Computed values

[r2SCAN+rVV10] bare C54-TiSi2(001) slab, MoCl5 adsorbed on a full inhibitor layer of bis(dimethylamino)dimethylsilane (bound by SiMe2(NMe2)2 → SiC4H12N* + C2H6N*; 1.3 per nm²), less one molecule per cell,, supercell area of 1.57 nm² (remark: the slab has a lower form): shortest distance from the molecule's Cl to the surface's Ti = 2.35 Å, shortest distance from the molecule's Mo to the surface's Si = 2.51 Å, height of the precursor's Mo above the undisturbed layer's top heavy atom = -1.3 Å, net Bader charge of the adsorbed molecule = -1.96 e
[r2SCAN+rVV10] pristine TiN(100), MoCl5 adsorbed on a full inhibitor layer of pentanenitrile (bound by BuCN → C5H8N* + ½ H2; 2.8 per nm²), less one molecule per cell,, supercell area of 1.78 nm² (remark: its electronic state is in doubt): shortest distance from the molecule's Cl to the surface's Ti = 2.40 Å, height of the precursor's Mo above the undisturbed layer's top heavy atom = -2.7 Å, net Bader charge of the adsorbed molecule = -1.43 e